Computed values

Crystal; Space group; System; Theory; Result; measured
TiSi; Cmmm; +1% biaxial strain in the (001) plane; PBE; "a-axis length 3.691 Å; lattice parameter b 4.228 Å; cell parameter along the c axis 3.781 Å; density 4.274 g/cc; mean nearest-neighbour (NN) spacing 2.642 Å; minimum distance from Ti to its nearest neighbors 2.642 Å"; unstrained TiSi (Pnma): density = 4.32 g/cm³ (X-ray)
LaNi2Zn; P63/mmc; -1.2% biaxial strain in the (0001) plane; PBEsol; "a-axis length 5.132 Å; cell parameter along the c axis 16.36 Å; density 8.593 g/cc; mean nearest-neighbour (NN) spacing 2.599 Å; minimum distance from La to its nearest neighbors 2.878 Å; maximum first-shell La–neighbour separation r_max 3.352 Å"; -